c-boron nitride, oxygen–vacancy defect pair (O<sub>N</sub>–v<sub>N</sub>), lowest-energy configuration for each charge state by r2SCAN meta-GGA (remark: the pair may not be bound; not checked against measurements) => defect relaxation volume in charge state +2 at E<sub>F</sub> = E<sub>VBM</sub> 0.2 Å³, ΔV<sub>rel</sub> (q = +2, E<sub>F</sub> = E<sub>C</sub>) 1.2 Å³, min. slope of formation energy vs. (001) biaxial tensile strain across orientational variants of the defect, q = +2, E<sub>F</sub> = VBM -14 meV/%, maximum dE_f/dε over defect orientations for biaxial tensile strain in the (001) plane, q = +2, E<sub>F</sub> at the VBM -2 meV/%, dE_f/dε for uniaxial stress ∥ [110] (ε > 0 in tension, q = +2, E<sub>F</sub> = E<sub>VBM</sub>, min. over orientations) -15 meV/%, formation energy change per unit tensile strain under [110] uniaxial stress, highest value over orientations, q = +2, E<sub>F</sub> at the valence band maximum 6 meV/%
the aqueous cleavage of the Si-N bond of Si(NH2)2F-NHSiH3 (a cluster model of silicon nitride) by HF with H3PO4, 3 further explicit waters, etchant at 1 mol/L, its parts already together, associative path by ωB97M-V/C-PCM//B3LYP-D4 (remark: this method missed its lab check; the change with temperature is unreliable; probably overstates the barrier, as another protonated group would leave first; ωB97M-V's Si-N barriers are far below those from measured etch rates) => per-bond log10 TST rate (rate in s⁻¹) for 1 M preassociated etchant at T = 80 °C 7.3, per-bond log10 TST rate (rate in s⁻¹) for 1 M preassociated etchant at T = 160 °C 6.3
diamond cubic silicon (Fd-3m), boron–nitrogen defect pair (B<sub>Si</sub>–N<sub>Si</sub>), charge 0, C3v symmetry, local vibrational mode: the 2nd highest of 2, 2-fold degenerate by HSE06 at r2SCAN's lattice => harmonic frequency calculated in the 64-atom host supercell with one k-point 668 cm-1
amorphous HfO<sub>2</sub> with 6.7 OH/nm², reaction O-H* + SiMe2(nBu)(NMe2) → O-SiMe2(nBu)* + HNMe2 (SiMe2(nBu)(NMe2) = butyl(dimethylamino)dimethylsilane), 1.19 nm² slab cell, gas phase at 10 Pa by transition-state theory on optB88-vdW//r2SCAN+rVV10 (remark: r2SCAN+rVV10 missed its lab check on sticking probabilities; one patch of a glass that a learned potential made) => lg(k<sub>rev</sub>/s⁻¹), T = 250 °C -6.5, log10 of the reactive sticking coefficient at 250 °C -5.4
gas-phase reaction P(NHtBu)3 → P(NHtBu)2 + NHtBu by a collision-limit estimate on CCSD(T)//PBE0-D3(BJ) (remark: not checked against measurements) => log10(k∞,max/s⁻¹) at 200 °C -12.9, log10(k∞,max/s⁻¹) at 300 °C -6.8, log10(k∞,max/s⁻¹) at 400 °C -2.5
pair of bare W(110) and, as its reference, amorphous SiO<sub>2</sub> with 4.1 OH/nm², initial uptake of (cyclopentadienyl)tris(dimethylamido)hafnium after the inhibitor benzenethiol (100 Pa; a layer with a one-molecule gap in each cell wherever it stays), precursor gas at 10 Pa by transition-state theory on optB88-vdW//r2SCAN+rVV10 (no better than guessing on published processes) (remark: r2SCAN+rVV10 missed its lab check on sticking probabilities; first steps on ideal surfaces, not a film's selectivity; one patch of a glass that a learned potential made; the slab has a lower form; this approach missed its lab check on selectivity; uptake on W(110) may be too high) => log10[uptake rate on W(110) / uptake rate on SiO<sub>2</sub>] at 150 °C -0.2, log10[uptake rate on W(110) / uptake rate on SiO<sub>2</sub>] at 250 °C -1.9, log10[uptake rate on W(110) / uptake rate on SiO<sub>2</sub>] at 350 °C -3.3
surface-bound SiClF on PtSi (011) in the b < a < c axis setting, Si-terminated by r2SCAN+rVV10//rev-vdW-DF2 (remark: the same calculation in rev-vdW-DF2 missed its lab check) => E<sub>f</sub> (vs. HF(g), SiH<sub>4</sub>(g), HCl(g), H<sub>2</sub>(g)) -2.74 eV
zinc-blende SiGe (F-43m), boron in an interstitial position, an ordered alloy, charge +1, C3v symmetry, local vibrational mode: the 2nd highest of 3 found about its light atoms, mostly of atoms other than the defect's B, in a phonon gap by HSE06 at r2SCAN's lattice (remark: its lab check passed, but had no case like this; the structure may be metastable in r2SCAN; further local modes may be missing) => harmonic frequency calculated in the 64-atom host supercell with one k-point 282 cm-1